With MACE-MPA-0 (machine-learned potential), we obtain for BaTi2SnO6 (space group Fm-3m) a lowest optical phonon at the zone centre (negative if imaginary) of -194.3 cm⁻¹.

Calculations on paraelectric lithium niobate (space group R-3c) (at a pressure of 6 GPa) with DFT-PBEsol yield a mean electron mass of 0.60 electron masses.

Calculations on WPCl (space group P-6m2) with WC yield a calculated band gap of 0.00 eV.

Calculations on Hf2Ti2NbN5 (space group R3m) (+1% equibiaxial strain in (0001)) with DFT-PBE yield a strain normal to the (0001) plane of -0.871 %.

With DFT-PBE, we obtain for TaCr2 (space group P63/mmc) (at 5 GPa) a density of states within about 0.4 eV of the Fermi level of 0.938 states/eV per atom.

Calculations on Nb2WMoS8 (space group Pmm2) (+3% biaxial strain in the (010) plane) with GFN1-xTB (tight binding) (remark: doubtful: it relaxed to a cell whose proportions differ from the given one's by over 8%) yield a density of states within about 0.4 eV of the Fermi level of 0.527 states/eV per atom, an energy relative to the unstrained cell of 16.98 meV/atom and a mean in-plane stress, positive in tension of 4.971 GPa.

With DFT-PBEsol, we obtain for VSn4S9Se (space group P3m1) (+1.2% equibiaxial strain in (0001)) a density of states within about 0.4 eV of the Fermi level of 0.209 states/eV per atom, a spin polarisation near the Fermi level of 75.58 % and a largest spin moment on one atom of 1.263 μB.

With DFT (LDA), we obtain for MnFe2Co4Ni5 (space group Pmm2) (+1.6% biaxial strain in the (001) plane) a net moment of 1.41 μB per atom.

Calculations on Mo2Al2Cu (space group I4mm) with RPBE yield a density of states within about 0.2 eV of the Fermi level of 0.672 states/eV per atom.

With PET-OMat-S+D3(BJ) (machine-learned potential), we obtain for TiSn2S6 (space group P-3m1) a shear modulus (Hill average) of 19.36 GPa, a Young's modulus (Hill average) of 49.51 GPa, an elastic constant C11 of 133.5 GPa, an elastic constant C12 of 39.58 GPa, an elastic constant C13 of 12.69 GPa and an elastic constant C33 of 30.60 GPa.

Calculations on AlIn3PAs3 (space group Pm) (at 4.5 GPa) with HSE06+D3(BJ) yield a calculated smallest direct gap of 1.410 eV.

With DFT (r2SCAN), we obtain for Ga3AlP4 (space group Pmm2) a hole mass (harmonic mean over directions) of 0.261 m_e.

Calculations on InSbTe3 (space group R3m) with TPSS (remark: doubtful) yield a density of states within about 0.2 eV of the Fermi level of 0.155 states/eV per atom.

With DFT-PBE, we obtain for TaWTiN3 (space group Cm) (+0.5% [010] uniaxial strain) an energy relative to the unstrained cell of 0.368 meV/atom and a uniaxial stress, positive in tension of 2.673 GPa.

With DFT-PBEsol, we obtain for InH2F (space group P4/mmm) a volume of 15.1 Å³ per atom.

With PBEsol0, we obtain for GeSc2Se2Te2 (space group Imm2) (remark: doubtful: the step to a band edge, which was taken from another method's bands, may not hold here) a calculated band gap of 1.28 eV.